Calculated properties

Ag₂SrTe₂ [I4/mmm], (100) surface plane, slab thickness = 6.3 Å by DFT-LDA -> surface energy σ 0.91 J/m²
Zn₅AuNi₆ [P2/m], (001) surface plane, slab thickness = 18.7 Å by HSE12 (remark: doubtful: it includes the strain energy of another functional's geometry) -> surface energy σ 1.67 J/m²
NbSe₄ [P4/mcc], (100) surface plane, slab thickness = 5.9 Å by mBEEF (remark: doubtful: it includes the strain energy of another functional's geometry) -> surface energy σ -0.07 J/m²
Ti₂HfC₂ [R-3m], (11-20) surface plane, slab thickness = 6.3 Å by HSE06 hybrid DFT (remark: doubtful: it includes the strain energy of another functional's geometry) -> surface energy σ 2.97 J/m²
AlInPAs [Pmn2₁], (100) surface plane, slab thickness = 4.1 Å by WC (remark: doubtful: it includes the strain energy of another functional's geometry) -> surface energy σ 0.61 J/m²
IrFeTi₂ [Fm-3m], (110) surface plane, slab thickness = 4.3 Å by DFT-LDA (remark: doubtful: it includes the strain energy of another functional's geometry) -> surface energy σ 2.62 J/m²
NbTi₂Ge₂ [P4/mbm], (100) surface plane, slab thickness = 6.8 Å by r2SCAN+D3(BJ) -> surface energy σ 2.80 J/m²
Al₄Co₃ [R-3m], (10-11) surface plane, slab thickness = 3.4 Å by HSE06 hybrid DFT (remark: doubtful: it includes the strain energy of another functional's geometry) -> surface energy σ 1.62 J/m²
FeRu₂V₅ [I4/mmm], (100) surface plane, slab thickness = 10.3 Å by HISS (remark: doubtful: it includes the strain energy of another functional's geometry) -> surface energy σ 3.31 J/m²
Au₃BaSi [I4mm], (100) surface plane, slab thickness = 9.3 Å by DFT (PBEsol) -> surface energy σ 0.80 J/m²
YCoGe2 [Cmcm], (001) surface, 4.1 Å film by SevenNet-l3i5 (machine-learned potential) -> surface energy σ 1.02 J/m²
Nb₂HfC₃ [P-3m1], (10-10) surface plane, slab thickness = 5.5 Å by MS-PBEl (remark: doubtful: it includes the strain energy of another functional's geometry) -> surface energy σ 3.57 J/m²
Al₂Fe₃B₂ [Cmmm], (110) surface plane, slab thickness = 8.5 Å by HISS (remark: doubtful: it includes the strain energy of another functional's geometry) -> surface energy σ 2.00 J/m²
Sn₅PbTe₆ [C2/m], (010) surface plane, slab thickness = 13.4 Å by HSEsol (remark: doubtful: it includes the strain energy of another functional's geometry) -> surface energy σ 0.31 J/m²
Zr2Ga [P63/mmc], (10-10) surface, 8.3 Å film by HSE06 hybrid DFT (remark: doubtful: it includes the strain energy of another functional's geometry) -> surface energy σ 2.10 J/m²
BaSrMg2Bi4 [I4mm], (100) surface, 9.3 Å film by MACE-MPA-0 (machine-learned potential) -> surface energy σ 0.48 J/m²